DFT results

Al2SeS [R3m], sheet, 4 layers by r²SCAN+D4 => CBM depth below vacuum 4.09 eV
γ-SnF₂(001) slab, 12.4 Å film by DFT-LDA => CBM depth below vacuum 2.62 eV